When Ni substituting for Nb in 1T-NbS2 (space group P-3m1) (1 in 9) is calculated with r²SCAN-L (remark: doubtful: it includes the strain energy of another functional's geometry), the energy of substitution is 2.8 eV.
When the (101) surface of Sc4IrBi2 (space group I4/mcm) (12.3 Å film) is calculated with HSE12, the density of states N(E) averaged over approximately EF ± 0.2 eV is 0.318 states/eV per atom.
When the (110) surface of Ti8N3O2 (space group C2/m) (5.0 Å film) is calculated with GGA-PBEsol, the γ_surf is 2.2 J/m2.
We ran MACE-MPA-0+D3(BJ) (machine-learned potential) on Mg3Zn3SeO5 (space group R32, no. 155) and found that its maximum zone-centre phonon frequency ω_max of the modelled cell is 543.0 cm^-1.
We ran optB88-vdW on the (10-10) face of TaAu5 (space group P-62m, no. 189) (4.3 Å film) and found that its work function Φ is 5.3 eV.
We ran HSE06 hybrid DFT on niobium replacing molybdenum in Hg2Mo2O7 (space group P2/c, no. 13) (1 in 8) (remark: doubtful: the cells may differ in a second way, such as a distortion that only some of them made, so their differences needn't come from the stated change) and found that its calculated largest energy gap near the Fermi level is 2.305 eV.
We ran DFT-LDA on SrCa2Al (space group P4/mmm, no. 123) and found that its ΔEf is -0.1 eV atom⁻¹.
When the (101) surface of CaWO4 (space group I41/a) (14.2 Å film) is calculated with HSE06 hybrid DFT, the mean nearest-neighbor separation is 1.875 angstrom, the film thickness t from the outermost nuclear positions is 13.34 angstrom and the shortest interatomic distance d_min is 1.750 angstrom.
When Ag3AsS4 (space group Pmn21, no. 31) is calculated with PET-OMat-S (machine-learned potential), the ΔEf is -0.1 eV atom⁻¹.
We ran MACE-MPA-0 (machine-learned potential) on Mn2Fe4Pt3Ni3 (space group P4mm, no. 99) and found that its ΔEf is -0.1 eV atom⁻¹.
When magnesium replacing gold in Au3TaSe4 (space group P-43m, no. 215) (1 in 12) is calculated with r2SCAN meta-GGA, the average distance from the dopant site to its 4 nearest neighbors is 2.557 angstrom and the volume change per atom is 1.384 %.
We ran HSE06 hybrid DFT on Mn substituting for Ni in Mg2Ni3As (space group R-3m) (1 in 12) and found that its density of states N(E) averaged over approximately EF ± 0.4 eV is 0.318 states/eV per atom, its spin polarization around the Fermi energy is 1.12 %, its net spin magnetisation per cell is 2.287 μ_B and its maximum atom-resolved spin moment is 3.846 μ_B.